Computed values

r2SCAN meta-GGA gives interstitial H near the interface of HfO2/SiO2 on Si(001) (6.5 Å into the Si from interface 1, the upper (001) face of Si against SiO2, bonded to 2 Si at charge +1, bonded to 1 Si at charge -1, Fermi level at the VBM of Si, against H2 molecules) (remark: one site in one model; not checked against measurements) a formation energy, charge state 0 of 1.62 eV and a formation energy, charge state -1 of 2.15 eV. optB88-vdW//rev-vdW-DF2 gives B2 on Si-terminated TaSi2(10-12) (remark: the same calculation in rev-vdW-DF2 missed its lab check) a formation energy referenced to gas-phase BH3 and H2 of -1.36 eV. r2SCAN meta-GGA gives one added water molecule (whole or as two hydroxyls) in amorphous In-Ga oxide (In:Ga = 1:2) (at a site beside a void where it rests at charge 0 as two hydroxyls, with O bonded to Ga at 1.85 Å, Ga at 2.02 Å, and O bonded to Ga at 1.84 Å, Ga at 1.87 Å, Fermi level at the conduction band minimum, against water vapour) (remark: a learned potential made the glass; not checked against measurements, and a related check on crystals missed; without dispersion; one site in one model) a formation energy of the defect in the 0 charge state of -1.87 eV. r2SCAN+rVV10//rev-vdW-DF2 predicts that CN adsorbed on Mo(321) already carrying 9.0 C adatoms per square nanometre (surface cell area 1.11 nm²) (remark: the same calculation in rev-vdW-DF2 missed its lab check on clean surfaces; the surface itself rearranges; the layer rearranges into a higher form than its reference, and a lower one may exist; the search may have missed a lower arrangement of the layer; may include a further rebuilding of the surface) has a formation energy (gas-phase references: CH4, NH3, H2) of 1.21 eV and a change in adsorbate binding energy from the clean surface (positive = weakened, negative = strengthened) of 0.74 eV. r2SCAN+rVV10//rev-vdW-DF2 predicts that Si-terminated IrSi(011) slab (axes b < a < c) carrying adsorbed CNH2 (remark: the same calculation in rev-vdW-DF2 missed its lab check) has a formation energy (gas-phase references: CH4, NH3, H2) of 1.60 eV. DD-PBE0 gives interstitial Cl in amorphous In-Ga-Zn oxide (In:Ga:Zn = 5:1:3) (at a site where it rests at charge -1 as a chloride ion, with Cl bonded to In at 2.71 Å, In at 2.76 Å, In at 2.85 Å, Fermi level at the conduction band minimum, against ½Cl2) (remark: a learned potential made the glass; not checked against measurements; one site in one model) a formation energy of the defect in the -1 charge state of -1.41 eV. RPBE//rev-vdW-DF2 gives Al(CH3)2 adsorbed on Al/Co-terminated CoAl(110) (remark: the same calculation in rev-vdW-DF2 missed its lab check; some starts fell apart, so it may be short-lived) a ΔE_f (vs. Al(s), CH4(g), H2(g)) of 0.56 eV. r2SCAN+rVV10//rev-vdW-DF2 predicts that hfac adsorbed on Cu(111) (hfac: hexafluoroacetylacetonate) (remark: the same calculation in rev-vdW-DF2 missed its lab check) has an energy of formation from H2O(g), CH4(g), HF(g) and H2(g) of 9.71 eV.